1. Zr4CN3 in Pm-3m, (210) surface, ending in ZrN (out of Zr2CN) over Zr2N2: r2SCAN meta-GGA work function 2.31 eV
2. Hf3Si in I4/mmm, (001) surface, ending in HfSi over 2 Hf and, on the other side, ending in 2 Hf over HfSi: r2SCAN meta-GGA mean surface energy 1.66 J/m², mean tensile surface stress averaged over directions 2.2 N/m
3. C<sub>12</sub>H<sub>8</sub>N<sub>4</sub>S<sub>4</sub>Zn in C2/c, monoclinic, (010) facet, terminated by 2 S (out of C<sub>2</sub>H<sub>2</sub>S<sub>2</sub>) over 2 C (out of C<sub>2</sub>H<sub>2</sub>), 2 N (out of ZnN<sub>2</sub>), 2 S, Zn (out of ZnN<sub>2</sub>), 2 H, 2 H (out of C<sub>2</sub>H<sub>2</sub>), 2 C, 2 C, 2 N, 2 C, C<sub>2</sub>H<sub>2</sub> (out of C<sub>2</sub>H<sub>2</sub>S<sub>2</sub>) and 2 H: r²SCAN+rVV10 surface energy 0.17 J/m²
4. SbAsTeSe<sub>2</sub> in R3m, rhombohedral, Sb vacancy (V<sub>Sb</sub>), in the growth that favours it most: r²SCAN+rVV10 with HSE06 band edges formation energy with Fermi level in mid gap -0.17 eV